DFT results

Al₆RhIr₃ (P3m1, no. 156) by DFT (PBEsol) → near-Fermi-level density of states (DOS, window half-width ≈ 0.4 eV) 0.473 states/eV per atom
V₆NbTa₃Si₆ (Amm2, no. 38), Pb_{V} defect (14-fold site), with 8.33% lead by HSE06 hybrid DFT → near-Fermi-level density of states (DOS, window half-width ≈ 0.4 eV) 0.454 states/eV per atom
Al₃Ni₁₃ (Amm2, no. 38) by r2SCAN meta-GGA → near-Fermi-level density of states (DOS, window half-width ≈ 0.4 eV) 1.022 states/eV per atom, near-E_F spin polarization -54.03 %, maximum atom-resolved spin moment 0.532 μ_B
Sc3SiTe2 (C2/m), Sn substituting for Si, 1 in 6 by GAM → near-Fermi-level density of states (DOS, window half-width ≈ 0.4 eV) 0.416 states/eV per atom